First-principles data

transition-state theory on rev-vdW-DF2//r2SCAN+rVV10 (no better than guessing on published processes) run on amorphous WO3 with 4.1 OH per nm² (a model of tungsten's native oxide) versus amorphous SiO2 with 4.1 OH per nm², initial uptake of tricarbonyl(trimethylenemethane)ruthenium with no inhibitor, precursor at 10 Pa (remark: this method missed its lab check on sticking probabilities; first steps on ideal surfaces, not a film's selectivity; one patch of a glass that a learned potential made; the reference surface relaxed to a lower form; the slab has a lower form; this approach missed its lab check on selectivity) finished: log10 of the uptake rate ratio, surface-oxidized W versus SiO2, 150 °C = -0.6